First-principles data

| crystal | system | method | remark | result |
|---|---|---|---|---|
| glassy La2Si2O7 | reaction Si-O + H2S → Si-SH + H-O of one molecule with one Si-O bond, one bond chosen as representative, 1.66 Å long, coordination 4 O at the attacked Si and 2 Si at the leaving O, angle at that O 118° | PBE0-D3(BJ) on r2SCAN+rVV10 geometries | the same calculation in r2SCAN+rVV10 missed its lab check on reaction energies; a learned potential made the glass; other bonds change too; the search is unsure in glasses with a metal | reaction energy relative to the gas-phase molecule and the pristine glass (negative = exothermic) 1.40 eV |
| the reaction NH3* → NH2* + H* on Ru(0001) precovered with 6.9 CH3 per nm² | 1.02 nm² cell | r2SCAN+rVV10//rev-vdW-DF2 | not checked against measurements | surface reaction energy ΔE, each adsorbate in its own cell 0.17 eV |
| reaction cyclo[CH(CH3)CH2CH2CH2CH2]* → cyclo[C(CH3)CH2CH2CH2CH2]* + H* on Si-terminated HfSi(210) (axes b < c < a) | - | optB88-vdW//rev-vdW-DF2 | not checked against measurements | surface reaction energy ΔE, each adsorbate in its own cell 0.59 eV |
| conversion of the ring species cyclo[C(O)CCH2CH2CHCCH2CH2]* to cyclo[C(O)CCHCH2CHCCH2CH2]* with release of H* onto Pt(111) | - | rev-vdW-DF2 | not checked against measurements | surface reaction energy ΔE, each adsorbate in its own cell -0.51 eV |
| AlH(CH3)2* → AlH(CH3)* + CH3* step on a mixed Al/Ir-terminated IrAl(110) slab carrying 9.8 co-adsorbed F per nm² | lateral cell area: 1.02 nm² | RPBE//rev-vdW-DF2 | this method puts whole depositions too far uphill; the surface itself rearranges; the layer rearranges into a higher form than its reference, and a lower one may exist; an adsorbed state may be short-lived; it may split as it lands; the layer has a lower arrangement that the search missed; the search may have missed a lower arrangement of the layer; may include a further rebuilding of the surface | surface reaction energy ΔE, each adsorbate in its own cell -0.55 eV |
| the reaction AlCl3* → AlCl2* + Cl* on Al-terminated D023-ZrAl3(110) | - | RPBE//rev-vdW-DF2 | this method puts whole depositions too far uphill | surface reaction energy ΔE, each adsorbate in its own cell -0.08 eV |
| reaction AlH(acac)* → Al(acac)* + H* on Al-terminated NiAl(100) | acac: acetylacetonate | RPBE//rev-vdW-DF2 | this method puts whole depositions too far uphill | surface reaction energy ΔE, each adsorbate in its own cell 0.30 eV |
| glassy HfSiO4 | reaction Si-O + H2S → Si-SH + H-O of one molecule with one Si-O bond, one bond chosen as representative, 1.62 Å long, coordination 4 O at the attacked Si and 2 Si at the leaving O, angle at that O 138° | PBE0-D3(BJ) on r2SCAN+rVV10 geometries | the same calculation in r2SCAN+rVV10 missed its lab check on reaction energies; a learned potential made the glass; other bonds change too; the search is unsure in glasses with a metal | reaction energy relative to the gas-phase molecule and the pristine glass (negative = exothermic) 0.90 eV |
| glassy Si4O5N2 | reaction Si-O + HCl → Si-Cl + H-O of one molecule with one Si-O bond, 3 typical bonds, averaged | r2SCAN+rVV10 | this method missed its lab check on reaction energies; a learned potential made the glass; many such bonds gave no path; at some sites the attacked bond doesn't fully break | reaction energy relative to the gas-phase molecule and the pristine glass (negative = exothermic) 1.30 eV |
| surface reaction Ti(CH3)Cl3_ads → TiCl3_ads + CH3_ads on Al3Ti(110), Al termination | - | optB88-vdW//rev-vdW-DF2 | this method puts whole depositions too far uphill | surface reaction energy ΔE, each adsorbate in its own cell 0.35 eV |
| otherwise clean Si(001)-2×1 at ε∥ = +3.0% | reaction SiH2Cl* → SiH2* + Cl* (decomposition of an adsorbed fragment; the group's Cl moves to a surface Si atom that is three or more bonds from its site, and its Si atom bonds to a surface Si atom that is two bonds from its site) at the two atoms of one dimer (Si-SiH2Cl and Si-Cl), lateral cell area of 2.51 nm² | RPBE//r2SCAN+rVV10 | not checked against measurements; a bare dimer is flat rather than buckled in some state; on this stretched face a flat dimer may be lower; the path was followed in a higher electronic state; the reference surface relaxed to a lower form | reaction energy -0.21 eV |
| fluorinated α-Al2O3(0001) with 15.3 F/nm² | ligand transfer F* + GaCl3 → Cl* + GaFCl2, which hands Cl to a top Al atom (originally bonded to 3 O and 3 F), A = 1.37 nm² per surface cell | RPBE//r2SCAN+rVV10 | not checked against measurements; a surface atom is also pulled from its site; the product has a lower form | ΔE_rxn (separated reactants → separated products) 2.29 eV; desorption energy of the volatile product 0.30 eV |
| glassy LaAlO3 | reaction Al-O + HCl → Al-Cl + H-O of one molecule with one Al-O bond, at one typical 1.79 Å bond of the attacked AlO4 unit, leaving O shared by 2 Al and 1 La, its other bonds at 93° and 126° to this one | r2SCAN on r2SCAN+rVV10 geometries | the same calculation in r2SCAN+rVV10 missed its lab check on reaction energies; a learned potential made the glass; other bonds change too; the search is unsure in glasses with a metal; the molecule falls apart with no barrier; the attacked bond doesn't fully break | reaction energy relative to the gas-phase molecule and the pristine glass (negative = exothermic) 1.22 eV |
| fluorinated beta-Ga2O3(010), 11.6 F/nm² | ligand transfer F* + SiH2Cl2 → Cl* + SiH2FCl, which hands Cl to a top Ga atom (originally bonded to 3 F and 2 O), A = 1.37 nm² per surface cell | ωB97M-V//r2SCAN+rVV10 | not checked against measurements; the ligand ends on another atom; the surface is metastable, as it has a lower form | energy change from the most tightly bound state found to the separated products 0.95 eV |
| C2H2_ad → CHC_ad + H_ad on the (010) facet of ScSi terminated by both Sc and Si (axis lengths c < a < b) | - | RPBE//rev-vdW-DF2 | not checked against measurements | surface reaction energy ΔE, each adsorbate in its own cell 0.09 eV |
| glassy Ta3N5 | reaction Ta-N + HCl → Ta-Cl + H-N of one molecule with one Ta-N bond, for a single typical 2.06 Å bond, target Ta 5-fold coordinated by N, leaving N 4-fold by Ta at 100°, 112° and 134° to the bond | PBE0-D3(BJ) on r2SCAN+rVV10 geometries | the same calculation in r2SCAN+rVV10 missed its lab check on reaction energies; a learned potential made the glass; other bonds change too; the search is unsure in glasses with a metal; the molecule splits at another bond first; the attacked bond doesn't fully break | reaction energy relative to the gas-phase molecule and the pristine glass (negative = exothermic) 1.57 eV |